First-principles data

| crystal | method | remark | result |
|---|---|---|---|
| substitutional Ga on the W site in freestanding 2H-WSe2 monolayer | HSE06 | not checked against measurements | formation energy when neutral (from solid Ga and bcc W) 3.89 eV |
| (CH2)_S in free-standing monolayer 2H-WS2 | HSE06 | not checked against measurements | formation energy when neutral (from graphite, H2 gas and α-S) 2.11 eV |
| free-standing 2H-MoS2 monolayer containing Ta_Mo beside V_S | r2SCAN+rVV10 | a lower bound, as the guest's own compounds aren't counted; not checked against measurements | formation energy when neutral (Mo-rich, with Ta from bcc Ta) 1.09 eV; formation energy when neutral (S-rich, with Ta from bcc Ta) -0.29 eV |